First-principles data

two-atom system of uncharged S and Hf in free space, lowest-energy electronic solution found, head-on encounter, energy as ECM
functional: scalar-relativistic PBE0
remark: not checked against measurements; lacks spin-orbit coupling, which matters here
minimum approach distance at an energy of 1 eV: 1.657 Å
minimum approach distance at an energy of 3 eV: 1.612 Å
minimum approach distance at an energy of 10 eV: 1.496 Å
minimum approach distance at an energy of 30 eV: 1.313 Å
minimum approach distance at an energy of 100 eV: 1.045 Å
minimum approach distance at an energy of 300 eV: 0.809 Å

Ni lattice-matched in-plane to an Ir(110) substrate
functional: rev-vdW-DF2
remark: the same calculation in r2SCAN+rVV10 missed its lab check on wetting; the program warned about an electronic state
adsorption energy per atom of the first monolayer, free-atom reference (positive = exothermic): 5.28 eV

bare (100) face of MgO, surface Mg atom (bonded to 5 O, and to O of the adsorbate; 0.1 Å above the adsorbate-free surface's top heavy atom) beside intact adsorbed acetic acid, adsorbed at a surface density of 0.71 × 10¹⁴ per cm²
functional: PBEsol ΔSCF on r2SCAN+rVV10 geometries
remark: its calibration, in a metal, may not carry over; at best metastable, as a reacted form is lower
BE(Mg 2p3/2) relative to E_vac of the surface prior to adsorption (single-line experimental calibration): 53.59 eV

bismuth-doped 4H-SiC (P6_3mc) containing 3.0×10²¹ cm⁻³ of substitutional Bi_C (6.25% of that sublattice), periodically repeated neutral dopants, h site coordinated by 4 Si, r2SCAN lattice constants of the pristine host, site symmetry 3m, no SOC
functional: DFT (r2SCAN)
remark: not checked against measurements; another form is close in energy, and other methods may prefer it; the valence band edge is ill-defined
computed mean energy of the majority-spin Bi p level in the gap (above the valence band edge): 0.21 eV
computed bottom of the majority-spin Bi p level in the gap (above the valence band edge): -0.070 eV
computed top of the majority-spin Bi p level in the gap (above the valence band edge): 0.50 eV
degree of filling of the majority-spin bismuth p level in the forbidden gap: 100 %
share on Bi of the majority-spin Bi p level in the gap: 33 %

Si-Si bond cleavage in SiF3-SiH3 (a cluster model of silicon) by HF2⁻ in aqueous solution, 3 additional explicit water molecules, 1 M etchant, associative mechanism
functional: ωB97M-V/SMD//B3LYP-D4
remark: this method missed its lab check
Gibbs free energy barrier at 25 °C (largest rise from the reactants or any preceding minimum): 58.4 kJ/mol
per-bond log10 TST rate (rate in s⁻¹) for 1 M etchant at T = 25 °C: 2.6
per-bond log_10(k_TST/L mol⁻¹ s⁻¹) at 25 °C in the dilute limit: 5.2

monoclinic ZrO2 (space group P2_1/c), defect pair of an O vacancy and N incorporated on the O sublattice (V_O–N_O), minimum-energy configuration at every charge state
functional: DD-r2SCAN
remark: the supercell may bias an open shell's anisotropy; not checked against measurements
P_min (q = 0), lowest principal value of the elastic dipole tensor Pij (P > 0 for expansion): -0.9 eV
second-largest principal component of the elastic dipole tensor for charge state 0 (positive if the defect expands the lattice): 0.2 eV
maximum eigenvalue of the elastic dipole tensor Pij for q = 0 (positive = expansive): 1.9 eV

amorphous Si2N2O with 1.7 NH2, 3.4 OH and 3.4 NH per nm², reaction N-H* + SiHCl3 → N-SiHCl2* + HCl, 1.18 nm² cell
functional: rev-vdW-DF2//r2SCAN+rVV10
remark: r2SCAN+rVV10 missed its lab check on barriers; includes a surface proton's move; its edge-sharing tetrahedra may be unusually reactive; one patch of a glass that a learned potential made; the slab has a lower form
Ea from the adsorbed state: 0.50 eV

monoclinic SrPd2Bi2 (space group P2_1/m), relaxed using the r2SCAN functional, b the shortest axis and c the longest
functional: DFT (r2SCAN)
remark: without dispersion, so weakly bound layers or chains may lie too far apart
average carrier speed at the Fermi level: 6.23 ×10⁵ m/s

w-AlN, Co incorporated on the Al sublattice (Co_Al), minimum-energy configuration at every charge state
functional: DFT (r2SCAN)
remark: not checked against measurements
lowest principal value of the elastic dipole tensor for q = +1, EF = E_VBM (positive = expansive): -1.6 eV
middle eigenvalue of the elastic dipole tensor, charge state +1, EF at the valence band maximum (positive for lattice expansion): -1.6 eV
highest elastic dipole principal value for the defect with charge +1, Fermi level at the top of the valence band (expansion positive): 7.4 eV

c-In2O3, Be incorporated on the In sublattice (Be_In), minimum-energy configuration at every charge state
functional: hybrid DFT (HSE06)
remark: not checked against measurements
relaxation volume in charge state -1 with the Fermi level at the valence band maximum: -5.7 Å³
relaxation volume in charge state -1 with the Fermi level at the conduction band minimum: -11.6 Å³
biaxial strain coefficient of the defect formation energy ((001) plane, tensile positive), lowest value over all orientations, charge state -1, Fermi energy at the valence-band edge: 36 meV/%
biaxial strain coefficient of the defect formation energy ((001) plane, tensile positive), highest value over all orientations, charge state -1, Fermi energy at the valence-band edge: 93 meV/%
lowest slope of formation energy vs. tensile strain among defect orientations, uniaxial stress along [110], charge -1, Fermi level at the valence band maximum: -27 meV/%
maximum strain derivative of the defect formation energy over orientations, uniaxial tension along [110], charge state -1, Fermi level at the VBM: 90 meV/%

clean Pt(111) compared with amorphous SiO2 with an OH density of 4.1 nm⁻², initial uptake of MoCl5 after the inhibitor bis(dimethylamino)dimethylsilane (100 Pa; a layer with a one-molecule gap in each cell wherever it stays), precursor pressure at the surface 10 Pa
functional: transition-state theory on optB88-vdW//r2SCAN+rVV10 (no better than guessing on published processes)
remark: r2SCAN+rVV10 missed its lab check on sticking probabilities; first steps on ideal surfaces, not a film's selectivity; one patch of a glass that a learned potential made; the slab has a lower form; this approach missed its lab check on selectivity; uptake on Pt(111) may be too high
log10 of the Pt(111)/SiO2 uptake rate ratio at 250 °C: 4.1

Ir(111) with its terrace covered by 1.0 F per nm², etch step *IrF + *F → IrF2(g) (the Ir is an adatom, and takes F from the terrace), lateral cell area of 1.02 nm²
functional: RPBE//r2SCAN+rVV10
remark: not checked against measurements; a structure isn't fully relaxed
activation energy: 0.45 eV
ETS − E_products(ads): 0.26 eV

amorphous In-Ga-Zn oxide (In:Ga:Zn = 1:3:6), Ga atom (neighbours O at 1.78, 1.80 and 1.85 Å; H at 1.78 Å; nearest metal Zn at 3.04 Å; 1.78 Å from the defect) at an O vacancy holding one H (charge -1; as H on metal; the missing O was bonded to 1 Ga and 3 Zn; nearest metals Ga at 1.8 Å, Zn at 1.9 Å, Zn at 2.2 Å, Zn at 2.6 Å and Zn at 3.3 Å)
functional: HSE06 ΔSCF on r2SCAN geometries
remark: not checked against measurements; a learned potential made the glass; metals trap two of the electrons, and in HSE06 such forms are almost never as stable as charge +1; without the cell's charged background, about 0.2 eV higher per unit of positive charge
Ga 2p core-level shift (CLS) from the mean Ga binding energy in the pristine film: 0.53 eV

amorphous multicomponent oxide with In, Ga and Zn cations in a mole ratio of 4:2:3, Zn atom (bonded to 4 O; 2.66 Å from the defect) at interstitial H (charge -1; as a hydroxyl; nearest metals Zn at 2.7 Å, Ga at 2.7 Å, Zn at 2.7 Å, In at 2.8 Å and In at 3.0 Å)
functional: DFT (r2SCAN)
remark: not checked against measurements; a learned potential made the glass; metals trap two of the electrons, and in HSE06 such forms are almost never as stable as charge +1; includes a lasting rearrangement of the glass; without the cell's charged background, about 0.2 eV higher per unit of positive charge; with the core hole its sign may differ
ΔEB(Zn 1s, initial state) with respect to the pristine-film Zn average: 0.00 eV
initial-state zinc 1s core-electron binding energy minus that of the same atom without the defect: -0.13 eV

perovskite CaTiO3 with 1 Y for Ca and 1 Al for Ti in 8 formula units, one quasi-random cell, stress-free, space group P1, pseudocubic axes a ≤ b ≤ c, single domain at 0 K and fixed strain
functional: DFT (PBEsol)
remark: the same calculation in r2SCAN+rVV10 missed its lab check; the cell is polar, so this may be a frozen ferroelectric's response; r2SCAN+rVV10 overestimates undoped CaTiO3's permittivity
secant permittivity along a between ±1 MV/cm: 112
P(1 MV/cm) − P(0) along a in the stiffer sense: 9.41 μC/cm²
stored energy density at 1 MV/cm along a (stiffer field polarity): 4.03 J/cm³
P_ind at 1 MV/cm along the more polarizable of +a and −a: 10.31 μC/cm²
energy-storage density W at E = 1 MV/cm (E ∥ a, softer sense): 4.32 J/cm³

intermediate in the aqueous cleavage of the Si-H bond of SiHF2-H by water, 3 further explicit waters, in pure water, associative path; at this point: adduct
functional: B3LYP-D4/C-PCM
remark: a structure keeps a stray imaginary mode
Si–H distance to the leaving group: 1.483 Å
Si–O bond distance (new bond): 1.709 Å
angle between the newly formed bond and the leaving-group bond: 118 deg

quartz (SiO2) (space group P3_221), Pt incorporated on the Si sublattice (Pt_Si), spin-polarized, total moment 1 μB at charge state -1 and 0 μB at charge state -2, not the lowest-energy structure but a metastable one at charge state -2
functional: HISS
remark: this method missed its lab check
(-/2-) CTL above the VBM: 6.16 eV
(-/2-) CTL below the CBM: 2.81 eV

rutile TiO2 codoped with 1 Ba_Ti and 2 Ta_Ti per 8 f.u., space group Cm, lowest-energy configuration sampled, fully relaxed at zero pressure
functional: HSE06 on r2SCAN+rVV10 geometries
remark: not checked against measurements; the rutile cell is probably only metastable; the rutile cell is partly reconstructed
computed bandgap energy: 4.46 eV

ZrO2:(Y,Nb) in the polar Pca2₁ phase, on 6.25% and 6.25% of cation sites respectively, biaxially strained (-2%) (001) film, one Zr28Y2Nb2O64 special quasi-random supercell, monodomain state, direction 1 the long axis and direction 3 the polar axis, with P measured from fluorite
functional: DFT (LDA)
remark: not checked against measurements
piezoelectric stress coefficient e33: -1.23 C/m²
piezoelectric stress coefficient e31: -0.64 C/m²
piezoelectric stress coefficient e32: -1.84 C/m²
piezoelectric stress coefficient e15: 0.01 C/m²
piezoelectric stress coefficient e24: 0.97 C/m²

non-crystalline In-Ga oxide of metal composition In:Ga = 2:1, In atom (bonded to 6 O; 2.57 Å from the defect) at interstitial H (charge -1; as H on metal; nearest metals In at 1.8 Å, In at 2.2 Å, Ga at 2.3 Å, In at 2.6 Å and Ga at 3.5 Å)
functional: DFT (r2SCAN)
remark: not checked against measurements; a learned potential made the glass; usually not the lowest form at this charge; without the cell's charged background, about 0.2 eV higher per unit of positive charge; with the core hole its sign may differ
ΔEB(In 1s, initial state) with respect to the pristine-film In average: 0.62 eV
initial-state indium 1s core-electron binding energy minus that of the same atom without the defect: 0.24 eV

wz-Al0.67Sc0.33N alloyed with P at an anion fraction of 8.33%, σ = 0, single SQS configuration, Al32Sc16P4N44
functional: DFT (LDA)
piezoelectrically stiffened longitudinal sound velocity along the c axis: 8.71 km s⁻¹

Mo(cyclo[CCHCHCHCH])Cp adsorbed on Si-terminated hexagonal MoSi2(10-11)
functional: rev-vdW-DF2
remark: this method missed its lab check
formation energy relative to Mo(s), CH4(g) and H2(g): 9.80 eV

Hf(NH)I(ad) → Hf(HI)N(ad) on HfN(100) (Hf/N-terminated)
functional: harmonic transition-state theory on RPBE//rev-vdW-DF2
remark: the program warned about an electronic state
log10 of the forward rate constant in s⁻¹ at 200 °C: -18.0
log10 of the forward rate constant in s⁻¹ at 300 °C: -12.5
log10 of the forward rate constant in s⁻¹ at 400 °C: -8.6
log10 of the reverse rate coefficient in s⁻¹ at 300 °C: 11.5

reaction C6H6* → CHCHCHCHCHCH* on Ni(111)
functional: r2SCAN+rVV10//rev-vdW-DF2
remark: the same calculation in rev-vdW-DF2 missed its lab check
reaction barrier measured from the adsorbed reactant: 1.09 eV
transition-state energy relative to the gas-phase reactant: -0.79 eV